Calculated properties

According to HSE06@PBE, a (10-10) slab of zinc telluride (ZnTe) (thickness ≈ 11 Å, S substituted for the outermost Te) has a calculated lowest direct band-gap energy E_dir of 2.058 eV. At the GGA-PBEsol level, the (001) face of lead metagermanate (PbGeO3) in C2/m (thickness t = 6.7 Å) shows a valence band maximum below the vacuum level of 5.83 eV. At the GGA-PBE level, the beta-NaFeO2-type zinc germanium nitride (100) surface (thickness t = 13.8 Å) shows a valence band maximum below the vacuum level of 5.45 eV. At the DFT-LDA level, an isolated sheet of MnBi2Te4 in R-3m (1 layer thick) shows an electron affinity of 4.36 eV. At the PBEsol+D3(BJ) level, substitutional indium on the aluminum site (In_Al) (next to 12 Al) in CuAl3 in P4/mmm (1 out of 24) shows a DOS near EF (about ±0.4 eV) of 0.344 states/eV per atom. According to r2SCAN+D3(BJ)-ATM, the ordered Hf0.5Ti0.5N (001) surface in Pmmn (thickness t = 10.5 Å) has a vacuum work function of 3.91 eV. According to MACE-MPA-0 (machine-learned potential), Cd5S2Se2Te in I-4m2 has an elastic stiffness c44 of 21.20 GPa, a Poisson's ratio from the Hill-averaged bulk and shear moduli of 0.354, a vL (polycrystal) of 3.464 km s⁻¹, a shear sound speed (polycrystalline) of 1.648 km s⁻¹ and a Debye temperature from elastic wave velocities of 178.1 K. At the GGA-PBEsol level, a neutral niobium antisite on the molybdenum site (Nb_Mo) in NbMoC2 in P-3m1 (36-atom host supercell) shows a DOS near EF (about ±0.4 eV) of 0.567 states/eV per atom. According to r2SCAN+rVV10, an isolated sheet of MoSeTe in Pmn2_1 (thickness of 2 layers) has a DOS near EF (about ±0.2 eV) of 0.251 states/eV per atom. According to r²SCAN, a neutral missing palladium atom (v_Pd) in PtPdSi in P31m (27-atom host supercell) has a DOS near EF (about ±0.4 eV) of 0.203 states/eV per atom. According to GGA-PBE, substitutional cobalt on the nickel site (Co_Ni) in Ni2AlO4 in I4_1/amd (1 out of 8) (remark: not the ground state; doubtful) has a DOS near EF (about ±0.4 eV) of 0.422 states/eV per atom and a spin polarization near EF of 13.06 %. According to GGA-PBE, the (0001) surface of akimotoite (MgSiO3) in R-3 (9.1 Å film) has an average nearest-neighbor distance of 1.823 angstrom, a distance between the top and bottom atomic planes of the slab of 7.435 angstrom and a minimum interatomic distance of 1.758 angstrom. At the r²SCAN level, substitutional titanium on the magnesium site (Ti_Mg) in LiMgPtSn in F-43m (1 out of 8) shows a DOS near EF (about ±0.4 eV) of 0.246 states/eV per atom. According to GGA-PBE, a (10-10) slab of gallium phosphide (GaP) (thickness ≈ 10 Å, Sb substituted for the outermost P) (remark: doubtful) has a DOS near EF (about ±0.2 eV) of 0.122 states/eV per atom. According to GGA-PBE, the ordered PbS0.5Se0.5 (110) surface in P4/mmm (thickness t = 6.0 Å) (remark: doubtful: it includes the strain energy of another functional's geometry) has a surface energy σ of 0.13 J m-2. At the r2SCAN+rVV10 level, the O3-type sodium chromium disulfide (11-20) surface (thickness t = 3.5 Å) shows a largest local magnetic moment (spin contribution) of 2.726 Bohr magnetons. At the PET-MAD-S 1.6 (machine-learned potential) level, ordered Cs0.25K0.75Cl in Pm-3m shows a volume of 34.9 Å3/atom. At the GGA-PBE level, the Li3Sc2AlAs3I3 (10-10) surface in P31m (thickness t = 6.0 Å) shows an electron affinity of 4.23 eV. According to r²SCAN, δ-AuSn in P63/mmc has a DOS near EF (about ±0.2 eV) of 0.315 states/eV per atom and a Fermi-surface average of vF of 11.84 10⁵ m/s. According to PET-OMAD-S (machine-learned potential), Bi3SbS2Te2Se2 in Cm (remark: doubtful: it includes the strain energy of another functional's geometry) has an excess enthalpy over a mechanical mixture of Cm Bi3SbS2Te4 and Cm Bi3SbS2Se4 of -13.59 meV/atom. At the rev-vdW-DF2 level, an isolated sheet of tetragonal barium tetrafluorostannate (1 layer thick) shows an electron affinity of 1.74 eV. At the SevenNet-l3i5 (machine-learned potential) level, Co2NiAl in I4/mmm shows a volume of 11.4 Å3/atom. At the PBEsol+D3(BJ) level, substitutional lead on the potassium site (Pb_K) in potassium tetrafluoroaluminate (KAlF4) in I-4m2 (1 out of 8) (remark: doubtful: it includes the strain energy of another functional's geometry) shows a substitution energy of 4.99 eV. According to GGA-PBEsol, a (111) slab of cobalt (Co) (thickness ≈ 10 Å, Fe substituted for the outermost Co) has a net magnetic moment μ of 1.90 μB/atom.